An O atom (bonded to 2 Ga and 1 Zn; 2.67 Å from the defect) at interstitial H (charge +1; as a hydroxyl; nearest metals Zn at 2.3 Å, Ga at 2.4 Å, Zn at 2.4 Å, In at 2.6 Å and Zn at 2.7 Å) in amorphous InGaZnO$_4$ generated with a cooling rate of 3 K/ps was studied in LAK on r2SCAN geometries (remark: such values missed their lab check; a learned potential made the glass), where its NQCC C_Q for ¹⁷O equals 4.35 MHz.